compound & case & functional & remark & lowest principal value of the static dielectric constant κ & middle eigenvalue of ε$_{static}$ & max. principal static k-value \\
\hline
Be-doped rutile TiO$_2$ (1 Be on Ti sites and 1 on interstitial sites per 8 f.u.) & lowest arrangement found, stress-free, space group P1, the ideal rutile cell's axes a ≤ b, single domain at 0 K and fixed strain & r²SCAN+rVV10 with PBEsol's Born charges and ε∞ & this method missed its lab check; the rutile cell is partly reconstructed; the cell is polar, so this may be a frozen ferroelectric's response; undoped rutile TiO2 comes out much too soft & 61.8 & 70.8 & 281 \\